zinc-blende GaAs, arsenic antisite on the gallium site (As_Ga), charge +2, atom: Ga with 4 As at 2.43 to 2.51 Å, 4.1 Å from the defect by PBEsol ΔSCF on r2SCAN geometries (remark: such values missed their lab check, which had only other elements; one k-point can split like atoms by about 0.3 eV) -> core-level Ga 2p binding-energy shift (relative to the perfect crystal) 0.48 eV
(111) superlattice composed of the perovskites SrTiO₃ and CaTiO₃, 2 and 2 cation planes in turn, stress-free, space group P1, pseudocubic axes a ≤ b ≤ c, single domain at 0 K and fixed strain by GGA-PBEsol (remark: the same calculation in r2SCAN+rVV10 missed its lab check; a very soft mode makes the permittivity uncertain normal to the layers; functionals disagree over twofold along one direction; functionals disagree on whether it's polar; the cell is polar, so this may be a frozen ferroelectric's response; omits the quantum motion that keeps real SrTiO3 non-polar) -> lowest principal static permittivity 407, middle principal static permittivity 455, highest principal static permittivity 1410
w-InN, indium-site aluminum (Al_In), charge state q = 0 by r²SCAN -> displacement of Al from the lattice site 0.01 Å
O vacancy near the amorphous HfO₂/amorphous InGaZnO₄ interface, at a depth of 0.7 Å in amorphous HfO₂ from interface 2, with 2 Hf and 1 Zn nearest neighbors by HSE (remark: one site in one model; one charge is only metastable; a lower structure may be missing; this method missed its lab check; includes rebonding) -> mass-weighted displacement ΔQ between the charge states (+2/0) 18.5 amu^½ Å
dipolar dissociation (DD) channel e⁻ + CHFClI → Cl⁻ + [CHFI]⁺ + e⁻ (gas phase) by CCSD(T)//ωB97X-D3(BJ) (remark: not checked against measurements) -> thermochemical threshold energy at 0 K 7.92 eV
Sn in place of one Co atom 3.0 Å below the Co/Si-terminated CoSi(100) surface by BEEF-vdW on rescaled rev-vdW-DF2 geometries (remark: the same calculation in rev-vdW-DF2 missed its lab check on pure metals; the clean slab may be magnetic; metastable, as a structure with a displaced host atom lies over 1 eV lower) -> substitution energy (Sn taken from solid α-Sn, Co returned to ferromagnetic solid Co) 4.09 eV
polar orthorhombic HfO₂ (Pca2₁, No. 29), hafnium-site titanium (Ti_Hf), total spin moment of 1 μB in the +1 charge state and 0 μB in the 0 charge state by HISS (remark: the same atoms are lower as another defect; such values missed their lab check) -> vertical emission energy if radiative (electron capture at charge +1) 4.51 eV, vertical photoionization energy (hole release from charge +1) 2.45 eV
Mo(100) substrate with a pseudomorphic Ti coating by GGA-PBEsol (remark: the same calculation in r2SCAN+rVV10 missed its lab check on wetting) -> energy per atom to add monolayer 1 from the unstrained bulk metal (negative if it wets) -1.26 eV, energy per atom to add monolayer 2 from the unstrained bulk metal -0.02 eV, energy per atom to add monolayer 3 from the unstrained bulk metal 0.14 eV, change in surface energy from the first monolayer, against the bulk metal -2.07 J/m², binding energy per atom of the first monolayer against free atoms (positive if bound) 7.09 eV, energy per atom to bury the first monolayer under the substrate's top layer 1.04 eV